DFT results

Crystal; Space group; Case; Method; Remark; Result
Sn3Si6C; #44; -; r2SCAN; doubtful: the k-mesh, or the interpolation on it, may be too coarse; density of states within about 0.2 eV of the Fermi level 0.121 states/eV per atom
Mn2VZrHf2Si4; #8; uniaxially strained by +0.8% along [010]; HSE06; -; "density of states within about 0.2 eV of the Fermi level 0.338 states/eV per atom; energy relative to the unstrained cell 0.723 meV/atom; uniaxial stress, positive in tension 1.724 GPa"
Ti3NiPt2; #160; -; r²SCAN+rVV10; -; density of states within about 0.2 eV of the Fermi level 1.010 states/eV per atom
La2Cu2AlGa5; Amm2; -2.4% uniaxial strain along [001]; r²SCAN+D3(BJ)-ATM; -; "density of states within about 0.2 eV of the Fermi level 0.351 states/eV per atom; energy relative to the unstrained cell 3.117 meV/atom; uniaxial stress, positive in tension -2.137 GPa"